DFT results

Crystal	Symmetry	Case	Method	Volume strain ε_V [%]
Li3MoO3F3	R3, rhombohedral	P = 6 GPa	r²SCAN	-7.191